Calculated properties

When Cs3(TeO3)I (R3m, #160) is calculated with DFT (r2SCAN), the formation energy is -1.6 eV/atom.